DFT results

Within r²SCAN+rVV10, rock salt cerium monotelluride is found to have an average net Bader charge per Ce atom of 1.47 e and an average net Bader charge per Te atom of -1.47 e.